Simulation summary

HSE06 hybrid DFT gives Cl12Cs4IrSb [P4/mmm] a calculated band gap of 0.00 eV.